Calculated properties

According to hybrid DFT (HSE06), Ba-site Ru in tetragonal perovskite BaTiO3 (remark: the perfect host is probably unstable at 0 K; this charge state isn't settled) has a nearest-neighbour Ru–O distance, charge state +6 of 1.59 Å, a Δr(Ru) from the lattice site, q = +6 of 1.10 Å, a nearest-neighbour Ru–O distance, charge state +5 of 1.60 Å and a Δr(Ru) from the lattice site, q = +5 of 1.08 Å.